DFT results

- bare Cu(110) slab, reaction [C4H9S]* + MoCl5 → Cl* + [C4H9S]MoCl4 at a full inhibitor layer of butanethiol (bound by BuSH → C4H9S* + ½ H2; 5.6 per nm²), less one molecule per cell,, 1.08 nm² supercell, gas pressure 10 Pa: transition-state theory on r²SCAN+rVV10 (remark: not checked against measurements; from a constrained structure, not a true saddle; the adsorbed precursor is ionized, so this holds only at about one per cell; the top may be a constrained point on the way into the layer; with estimated vibrations) log10 of the first-order pre-exponential factor for reaction of the adsorbed species in s⁻¹ at 400 °C 12.2, log k (base 10, k in s⁻¹) for the surface reaction from the adsorbed state at 400 °C 9.5
- a-HfO2 with a surface OH coverage of 6.7 per nm², reaction O-H* + InCp → O-In* + CpH (InCp = (cyclopentadienyl)indium) at a full inhibitor layer of (dimethylamino)trimethylsilane (bound by SiMe3(NMe2) + H* → SiC3H9* + C2H7N; 2.5 per nm²), lateral cell area: 1.19 nm²: r²SCAN+rVV10 (remark: one patch of a glass that a learned potential made) reacting H-C distance at the transition state 1.43 Å, reacting In-O distance at the transition state 2.46 Å, reacting O-H distance at the transition state 1.24 Å, shortest of the 5 reacting In–C distances at the transition state 2.90 Å, transition-state In···C separation, maximum of 5 reacting pairs 3.74 Å
- bare TiN(100), Mo(CO)6 adsorbed on a full inhibitor layer of 1,3-dimethylimidazol-2-ylidene (bound by IMe → C5H7N2* + ½ H2; 3.4 per nm²), 1.78 nm² cell: r²SCAN+rVV10 (remark: its electronic state is in doubt; the adsorbed precursor is ionized, so this holds only at about one per cell) shortest distance from the molecule's O to an inhibitor's H 2.52 Å, precursor Mo height above the top non-hydrogen atom of the undisturbed layer 2.0 Å, q_Bader of the adsorbed molecule -0.43 e
- amorphous SiO2 with 4.1 OH per nm², reaction O-H* + LaCp3 → O-La(C5H5)2* + CpH (LaCp3 = tris(cyclopentadienyl)lanthanum) at a full inhibitor layer of (dimethylamino)trimethylsilane (bound by SiMe3(NMe2) + H* → SiC3H9* + C2H7N; 2.8 per nm²), 1.45 nm² cell, gas at 10 Pa: transition-state theory on r²SCAN+rVV10 (remark: not checked against measurements; a spectator ligand has slipped on or left its metal; one patch of a glass that a learned potential made; the slab has a lower form; with estimated vibrations) log10 of the first-order pre-exponential factor for reaction of the adsorbed species in s⁻¹ at 250 °C 12.1, log k (base 10, k in s⁻¹) for the surface reaction from the adsorbed state at 250 °C -15.5
- bare Ru(0001) slab, reaction MoO2Cl2 → MoOCl2* + O* at a full inhibitor layer of butanal (bound by butanal → C4H7O* + ½ H2; 3.8 per nm²), 1.57 nm² supercell, gas pressure 10 Pa: transition-state theory on rev-vdW-DF2//r²SCAN+rVV10 (remark: not checked against measurements; a higher saddle may lie on the way; an unconfirmed saddle; the inhibitors move aside, over an unknown barrier; with estimated vibrations) log k (base 10, k in s⁻¹) for the surface reaction from the adsorbed state at 400 °C 10.4
- bare W(110) slab, reaction MoO2Br2 → MoO2Br* + Br*, lateral cell area: 1.13 nm²: r²SCAN+rVV10 (remark: the saddle may be that of another motion) QTAIM charge of the reacting Mo atom at the transition state 1.23 e, QTAIM charge of the reacting Br atom at the transition state -0.54 e